DFT results

According to r²SCAN, Hf3PdSb7 in Pnma has a formation energy of -0.47 eV per atom.
According to r²SCAN, Ti13Pt19N6 in Pm-3m has a formation energy of -1.05 eV per atom.
At the r²SCAN level, NaPaO3 in Pnma shows a formation energy of -3.33 eV per atom.
According to r²SCAN, Mn3SnSb in C2/m has a formation energy of -0.04 eV per atom.
At the r²SCAN level, SrTa2O6 in Pbcn shows a formation energy of -3.25 eV per atom.
At the HSE06 level, BaPdCl4 in Cmc2_1 shows a formation energy of -1.69 eV per atom.
According to r²SCAN, Ag2BiCu4O8 in P2/c has a formation energy of -0.63 eV per atom.
According to r²SCAN, TiNiSi-type YPdAl has a formation energy of -0.92 eV per atom.
At the r²SCAN level, Pd4Pt2AsTe11 in P-3m1 shows a formation energy of -0.35 eV per atom.
According to r2SCAN+rVV10, Cs2TiSe3 in C2/m has a formation energy of -1.49 eV per atom.
At the r²SCAN level, La3AsN in Pnma shows a formation energy of -1.30 eV per atom.
At the r²SCAN level, LaCuGe in P6_3/mmc shows a formation energy of -0.74 eV per atom.
According to r²SCAN, Mg2HfZr4TiN8 in I4/mmm has a formation energy of -1.78 eV per atom.
At the r2SCAN+rVV10 level, Sr4LaAsSe4 in I4/m shows a formation energy of -2.23 eV per atom.
At the r²SCAN level, LiMgSn2Ta3WO16 in P-42_1m shows a formation energy of -2.63 eV per atom.
According to r²SCAN, Y5Ni2 in C2/c has a formation energy of -0.22 eV per atom.
At the r²SCAN level, CaPd9Hg2 in R-3m shows a formation energy of -0.19 eV per atom.
According to r2SCAN+U, La6Zn4O13 in Cm has a formation energy of -2.95 eV per atom.
At the r²SCAN level, BaZn2B3As2N3 in P321 shows a formation energy of -1.03 eV per atom.
At the r2SCAN+rVV10 level, KAg2VO4 in I-42m shows a formation energy of -1.67 eV per atom.
According to HSE06, Zn15PdHf16O48 in P1 has a formation energy of -2.69 eV per atom.
At the r²SCAN level, Pb(CO3)2 in Pa-3 shows a formation energy of -1.22 eV per atom.
According to GGA-PBEsol, Zr3GaC2Sb in R3m has a formation energy of -0.74 eV per atom.
At the r²SCAN level, Hf2NbWC4 in Pmmn shows a formation energy of -0.71 eV per atom.
At the r2SCAN+rVV10 level, InSiSe3 in P-31m shows a formation energy of -0.61 eV per atom.
According to r²SCAN, Mg4Ti15ReN20 in P2/m has a formation energy of -1.67 eV per atom.
At the r²SCAN level, Ba3Y2MoO9 in Immm shows a formation energy of -3.17 eV per atom.
Measurements on TiO2 (rutile, P42/mnm) find a formation enthalpy of -932 kJ/mol (298 K). According to r2SCAN+U, TiO2-II in Pbcn has a formation energy of -3.30 eV per atom.
At the r²SCAN level, SrNb4C4 in I4/m shows a formation energy of -0.43 eV per atom.
At the HSE06 level, CrRhO3 in Pna2_1 shows a formation energy of -1.58 eV per atom.
At the r2SCAN+U level, MnV2(PO4)2 in P21/c shows a formation energy of -2.42 eV per atom.
According to r²SCAN, Gd2MgThO6 in Cmc21 has a formation energy of -3.62 eV per atom.